First-principles data

YSc4Cu5 [P4/mmm] was studied in DFT (r2SCAN), where its bare Drude plasma energy equals 4.81 eV, its smallest principal value of unscreened ħω_p equals 3.54 eV, its lowest plasmon excitation energy equals 12.74 eV, its negative of the ratio of the real to the imaginary part of the permittivity at 633 nm equals 0.31, its solar absorptance of an opaque sample equals 39 % and its visible light transmittance of a 10 nm film equals 50 %.

Within r²SCAN+rVV10, Sn3Se3S [Cmcm] is found to have a bare Drude plasma energy of 3.37 eV, a smallest principal value of unscreened ħω_p of 2.79 eV, a lowest plasmon excitation energy of 16.44 eV, a solar absorptance of an opaque sample of 54 %, a visible light transmittance of a 10 nm film of 27 % and a hyperbolic window width of 0.00 eV.

Within DFT (r2SCAN), BaRh2P2 [I4/mmm] is found to have a bare Drude plasma energy of 4.21 eV, a smallest principal value of unscreened ħω_p of 3.66 eV, a lowest plasmon excitation energy of 11.36 eV, a solar absorptance of an opaque sample of 53 %, a visible light transmittance of a 10 nm film of 42 % and a hyperbolic window width of 0.00 eV.

Within DFT (r2SCAN), Zr3B4 [Immm] is found to have a bare Drude plasma energy of 4.30 eV, a smallest principal value of unscreened ħω_p of 3.26 eV, a lowest plasmon excitation energy of 20.01 eV, a solar absorptance of an opaque sample of 49 %, a visible light transmittance of a 10 nm film of 29 % and a hyperbolic window width of 0.00 eV.

CmAuAl4Ge2 [R-3m] was studied in DFT (r2SCAN), where its bare Drude plasma energy equals 3.70 eV, its smallest principal value of unscreened ħω_p equals 1.70 eV, its lowest plasmon excitation energy equals 15.34 eV, its solar absorptance of an opaque sample equals 51 %, its visible light transmittance of a 10 nm film equals 21 % and its hyperbolic window width equals 0.18 eV.

Within DFT (r2SCAN), YCoAl4 [Pmma] is found to have a bare Drude plasma energy of 2.21 eV, a smallest principal value of unscreened ħω_p of 2.16 eV, a lowest plasmon excitation energy of 15.74 eV, a negative of the ratio of the real to the imaginary part of the permittivity at 633 nm of 0.02, a solar absorptance of an opaque sample of 43 % and a visible light transmittance of a 10 nm film of 21 %.

Within DFT (r2SCAN), Y3Cu4B4C3 [I4/mmm] is found to have a bare Drude plasma energy of 4.28 eV, a smallest principal value of unscreened ħω_p of 2.66 eV, a lowest plasmon excitation energy of 17.52 eV, a solar absorptance of an opaque sample of 48 %, a visible light transmittance of a 10 nm film of 36 % and a hyperbolic window width of 0.00 eV.

Within DFT (r2SCAN), Zr3AuN [Cmcm] is found to have a bare Drude plasma energy of 3.20 eV, a smallest principal value of unscreened ħω_p of 2.56 eV, a lowest plasmon excitation energy of 14.91 eV, a solar absorptance of an opaque sample of 46 %, a visible light transmittance of a 10 nm film of 23 % and a hyperbolic window width of 0.00 eV.

Mg3HfRh4 [P4/mmm] was studied in DFT (r2SCAN), where its bare Drude plasma energy equals 5.25 eV, its smallest principal value of unscreened ħω_p equals 5.17 eV, its lowest plasmon excitation energy equals 14.94 eV, its negative of the ratio of the real to the imaginary part of the permittivity at 633 nm equals 0.14, its solar absorptance of an opaque sample equals 40 % and its visible light transmittance of a 10 nm film equals 26 %.

LaRh2Sn2 [P4/nmm] was studied in DFT (r2SCAN), where its bare Drude plasma energy equals 3.93 eV, its smallest principal value of unscreened ħω_p equals 2.43 eV, its lowest plasmon excitation energy equals 13.12 eV, its solar absorptance of an opaque sample equals 43 %, its visible light transmittance of a 10 nm film equals 32 % and its hyperbolic window width equals 0.00 eV.

Within DFT (r2SCAN), YRu2RhB2 [Cmmm] is found to have a bare Drude plasma energy of 4.33 eV, a smallest principal value of unscreened ħω_p of 3.48 eV, a lowest plasmon excitation energy of 18.23 eV, a solar absorptance of an opaque sample of 44 %, a visible light transmittance of a 10 nm film of 31 % and a hyperbolic window width of 0.00 eV.

Within DFT (r2SCAN), La2Pd3AlSn4 [P-4m2] is found to have a bare Drude plasma energy of 4.01 eV, a smallest principal value of unscreened ħω_p of 2.73 eV, a lowest plasmon excitation energy of 12.92 eV, a solar absorptance of an opaque sample of 46 %, a visible light transmittance of a 10 nm film of 26 % and a hyperbolic window width of 0.00 eV.